Calculated properties

Crystal & Space group & Case & experimental value & Functional & Remark & Result \\
\hline
In4GaAs2N3 & C2/m & - & - & r2SCAN & - & density of states within about 0.4 eV of the Fermi level 0.194 states/eV per atom \\
hafnium titanium niobium nitride HfTi₂NbN₄ & P4mm & As(N) (next to 1 Hf, 4 Nb and 1 Ti), 1 in every 16 substituted & - & r2SCAN & - & lattice constant a 3.087 Å; lattice constant c 9.398 Å; mean distance from the doped site to its 6 nearest neighbours 2.557 Å; change in volume per atom 7.334 % \\
intermetallic BaSr₈Ca₄ & - & (100)-oriented slab, approximately 7 Å thick, indexed in the ordered unit cell, with Na on the outermost Ca sites & - & PBEsol & - & work function 2.6 eV \\
InAl₂NAs₂ & P3m1 & - & - & PET-OMat-S (machine-learned potential) & - & elastic constant C44 31.60 GPa; Poisson's ratio (Hill average) 0.280; Vickers hardness (empirical estimate) 5.871 GPa; longitudinal speed of sound in a polycrystal 5.350 km/s; transverse speed of sound in a polycrystal 2.960 km/s; elastic Debye temperature 357.3 K \\
MgZn6Te7 & R3m & neutral Te-on-Zn antisite (site 6 of 6), 42-atom cell, from the pure elements & - & AM05 & doubtful: it includes the strain energy of another functional's geometry & formation energy 2.6 eV \\
magnesium gold germanide Mg₄Au₃Ge & P4/mmm & neutral V(Au) (next to 6 Au and 8 Mg), supercell of 32 atoms & - & PBEsol & doubtful & density of states within about 0.4 eV of the Fermi level 0.272 states/eV per atom \\
β-tridymite SiO2 & P63/mmc & - & SiO2 (phase not stated): formation enthalpy -910.7 kJ/mol (298 K) & BEEF-vdW & doubtful: it includes the strain energy of another functional's geometry & formation energy -2.8 eV per atom \\
Hf₄SnSe₈Te₂ & P3m1 & Br(Te) (site 1 of 2), 1 in every 6 substituted & - & rev-vdW-DF2 & doubtful: it includes the strain energy of another functional's geometry & substitution energy -1.0 eV \\
InGa3N3As & Cm & - & - & HSE06 & - & calculated band gap 0.0 eV \\
pyrite palladium pernitride & Pa3̄ & (110) face, film 6.9 angstroms in thickness & - & LDA & doubtful: it includes the strain energy of another functional's geometry & surface energy 0.4 J/m² \\
corundum-type V2O3 & R-3c & - & ordered moment 1.2 μB (for V) & HISS & - & largest spin moment on one atom 1.676 μB \\
titanium tantalum niobium nitride Ti₂TaNbN₄ & I4/mmm & - & - & LDA & - & density of states within about 0.4 eV of the Fermi level 0.452 states/eV per atom \\
Rh6BSn4 & P63/mmc & Ga substituting for B, 1 in 4 & - & PBEsol & - & substitution energy 2.0 eV \\
intermetallic MgSn₅ & P6̄2m & (101̄0) face, film 9.8 angstroms in thickness & - & HSE06 & - & calculated band gap 0.0 eV \\
TaW₂S₅Se & Cm & - & - & rVV10 & - & density of states within about 0.4 eV of the Fermi level 0.401 states/eV per atom; shear modulus (Hill average) 34.77 GPa; Young's modulus (Hill average) 86.41 GPa; Poisson's ratio (Hill average) 0.243 \\
europium gold arsenide EuAuAs & P6₃/mmc & (112̄0) face, film 6.6 angstroms in thickness & - & PBEsol & - & density of states within about 0.2 eV of the Fermi level 2.236 states/eV per atom; spin polarisation near the Fermi level 91.44 %; largest spin moment on one atom 6.813 μB \\
magnesium cadmium mercury telluride Mg₂Cd₂HgTe₅ & Cm & I(Te) (next to 2 Hg and 2 Mg), 1 in every 15 substituted & - & LDA & doubtful: it includes the strain energy of another functional's geometry & substitution energy 0.3 eV \\
ordered Cd₀.₄Zn₀.₆S & Cm & (010) face, film 3.9 angstroms in thickness & - & r2SCAN & - & calculated smallest direct gap 2.894 eV \\
titanium ruthenium antimonide Ti₅Ru₆Sb & Immm & - & - & HISS & doubtful: the average over energy may be far from the value at the Fermi level itself, and can even change the other way & density of states within about 0.4 eV of the Fermi level 0.360 states/eV per atom \\
intermetallic Mg₄Sc₅Rh & P4/mmm & - & - & PBEsol & - & bulk modulus 55 GPa \\
intermetallic La₂NiAg & P2₁/m & neutral V(Ag), supercell of 32 atoms & - & SG4 & - & density of states within about 0.4 eV of the Fermi level 0.950 states/eV per atom \\
Cd₃S₂Se & Fdd2 & (010) face, film 18.8 angstroms in thickness & - & HSE06 & - & mean distance to the nearest neighbour 2.541 Å; distance between the film's outermost nuclei 17.26 Å; shortest distance between two atoms 2.462 Å \\
intermetallic Ca₃PdCu & P2₁/m & (010) face, film 4.2 angstroms in thickness & - & r2SCAN & - & mean distance to the nearest neighbour 2.782 Å; distance between the film's outermost nuclei 3.018 Å; shortest distance between two atoms 2.311 Å \\
Cu₂CdGeS₃Se & Cm & - & - & PBEsol & - & bulk modulus 76 GPa \\